[harmonic transition-state theory on RPBE//rev-vdW-DF2] the reaction CH2CCHC(CH2)O* → CH2CCHCCH2* + O* on Mo(111): 200 °C forward rate constant, log10(k/s⁻¹) = 5.5, 300 °C forward rate constant, log10(k/s⁻¹) = 6.9, 400 °C forward rate constant, log10(k/s⁻¹) = 7.9, 300 °C reverse rate constant per site at unit coverages, log10(k/s⁻¹) = 1.9
[PBEsol ΔSCF on r²SCAN+rVV10 geometries] monoclinic HfO2(-111) hydroxylated to 2.3 bridged and 2.3 terminal OH groups/nm², C atom (bonded to 2 H, O and C) of intact adsorbed BuOH, adsorbed at a surface density of 0.76 × 10¹⁴ per cm² (remark: not checked against measurements): core-level C 1s binding-energy shift (relative to C bonded to 2 H, O and C in gaseous BuOH) = -0.34 eV
[TASK] an O vacancy with added H near the interface of amorphous HfO2 on amorphous In2O3, 2.0 Å into the amorphous HfO2 from interface 1 (remark: one site in one model; shallow levels aren't counted; the passivant doesn't stay bonded at the defect): stable charge state q for any EF in the a-In2O3 gap = 3 e
[r²SCAN ΔSCF on r²SCAN+rVV10 geometries] dried non-crystalline SiO2 with strained, surface-exposed Si and free OH at an areal density of 1.4 nm⁻², N atom (bonded to 3 H, and to Si of the surface) of intact adsorbed NH3, adsorbed at a surface density of 0.69 × 10¹⁴ per cm² (remark: its lab check passed, but had no case like this; one small patch, and a learned potential made the glass; the surface is metastable, as it has a lower form): N 1s core-level binding energy (CLBE, from the surface's pre-adsorption vacuum level, aligned to one measured peak) = 408.41 eV
[LAK on r²SCAN geometries] glassy InGaZnO4, Zn atom (bonded to 4 O; 3.56 Å from the defect) at an O vacancy holding two H (charge 0; as two H on metals; the missing O was bonded to 1 In and 2 Ga; nearest metals Ga at 2.0 Å, Ga at 2.0 Å, In at 2.4 Å, Zn at 2.9 Å and Zn at 3.0 Å) (remark: such values missed their lab check; a learned potential made the glass): ⁶⁷Zn NMR quadrupolar coupling parameter C_Q = 21.4 MHz
[r²SCAN with HSE06 band edges] β-Ga2O3 (C2/m), copper at an interstitial site (Cu_i), under the most favourable growth conditions for the dopant, Δμ_Cu = 0 eV relative to the elemental phase (remark: a lower state may be missing; not checked against measurements): defect formation energy at the valence band maximum (q = +2) = -1.68 eV, defect formation energy at the valence band maximum (q = +1) = -0.39 eV, E_form (EF at midgap) = 1.71 eV
[CCSD(T)//ωB97X-D3(BJ)] gas-phase dissociation GeH2(iBu) → GeH2 + iBu (remark: not checked against measurements): dissociation energy at 0 K = 2.08 eV
[PBE0-D3(BJ)//ωB97X-D3(BJ)] ionizing electron–GaCl3(AsH3) collision producing GaCl3 + AsH3⁺ + 2e in the gas phase (remark: not checked against measurements): Eth (thermochemical, 0 K) = 10.29 eV
[B3LYP-D4/C-PCM with no outer waters] aqueous-phase [La(NH2OH)(H2O)7]3+, dodecahedral, singlet, ligand bound by 1 O on N, protonated at amine N; ligand, in any protonation state: hydroxylamine: distance from the most positive H to its bonded O atom = 0.970 Å, zero-point vibrational energy = 546.5 kJ mol⁻¹, coordination number of La = 8
[r²SCAN+rVV10] rutile TiO2, (110) film at +0.5% biaxial strain, space group Imma, the ideal rutile cell's axes a ≤ b (remark: not checked against measurements; its symmetry isn't settled; undoped rutile TiO2 comes out much too soft): point-charge polarization with formal ionic charges = 0.0 μC/cm²
[optB88-vdW//rev-vdW-DF2] fragmentation of surface-bound SiH3SiH2SiH2 into SiH2SiH2 and SiH3 adsorbates on ZrSi2(021) (Si as the terminating layer, unit cell edges c < a < b) (remark: not checked against measurements): ΔrE for separately adsorbed species = -1.49 eV
[DFT-r2SCAN] Al2O3 (R-3c), corundum structure, (0001)[-1100] shear, all other stress components relaxed (remark: past the first instability in r2SCAN): stiffness of the softest long-wavelength acoustic mode at a shear strain of 21% = 23.9 GPa